First-principles data

At the DD-PBE0 on HSE06 geometries level, Nb on Si's site in 4H-SiC (space group P63mc) (4H polytype, charge -1, spin 1, on the quasi-cubic site of Si, about C3v symmetry, nucleus: Si with 4 C at 1.83 to 1.90 Å, 3.13 Å from the atom with the most spin, mean of 6 alike) (remark: the isotropic part lacks core polarization) shows an isotropic ²⁹Si hyperfine coupling a of -22.6 MHz and an axial ²⁹Si hyperfine coupling b (A∥ = a + 2b) of -1.10 MHz.

At the PBEsol on HSE06 geometries level, S on Si's site next to Sn on Si's site in diamond cubic Si (space group Fd-3m) (charge +1, spin 1/2, about C3v symmetry, nucleus: Si with 3 Si at 2.34 to 2.35 Å and 1 S at 2.41 Å, with the most spin, mean of 3 alike) (remark: probably depends on the cell's size; the isotropic part lacks core polarization) shows an isotropic ²⁹Si hyperfine coupling a of -19.4 MHz and an axial ²⁹Si hyperfine coupling b (A∥ = a + 2b) of -10.4 MHz.

According to HSE, Ge_{Si}-C_{Si} in beta-trisilicon tetranitride (space group P63/m) (charge +1, spin 1/2, about C1 symmetry, nucleus: Si with 4 N at 1.72 to 1.73 Å, 1.72 Å from the atom with the most spin) (remark: the isotropic part lacks core polarization) has an isotropic ²⁹Si hyperfine coupling a of 30.4 MHz and an axial ²⁹Si hyperfine coupling b (A∥ = a + 2b) of 0.70 MHz.

At the PBEsol on HSE06 geometries level, a Sc_{Si} center in sinoite (disilicon dinitride oxide) (charge +1, spin 1, about C1 symmetry, nucleus: Si with 1 O at 1.61 Å and 3 N at 1.70 to 1.73 Å, 3.36 Å from the atom with the most spin) (remark: the isotropic part lacks core polarization) shows an isotropic ²⁹Si hyperfine coupling a of 8.53 MHz and an axial ²⁹Si hyperfine coupling b (A∥ = a + 2b) of 0.11 MHz.

According to r²SCAN on HSE06 geometries, Hg on Si's site in zinc-blende SiGe (space group F-43m) (an ordered alloy, charge +1, spin 3/2, about Td symmetry, nucleus: Si with 4 Ge at 2.38 to 2.40 Å, 3.96 Å from the atom with the most spin, mean of 12 alike) (remark: the ground state is unsure; probably depends on the cell's size; sensitive to the k-mesh; the isotropic part lacks core polarization) has an isotropic ²⁹Si hyperfine coupling a of -1.73 MHz and an axial ²⁹Si hyperfine coupling b (A∥ = a + 2b) of -1.12 MHz.

According to DD-PBE0 on HSE06 geometries, Na_{i}-Ge_{Si} in quartz (silicon(IV) oxide) (space group P3221) (charge 0, spin 1/2, about C1 symmetry, nucleus: Si with 4 O at 1.60 to 1.63 Å, 3.06 Å from the atom with the most spin) (remark: this charge is never the stable one; the isotropic part lacks core polarization) has an isotropic ²⁹Si hyperfine coupling a of 8.55 MHz and an axial ²⁹Si hyperfine coupling b (A∥ = a + 2b) of -0.68 MHz.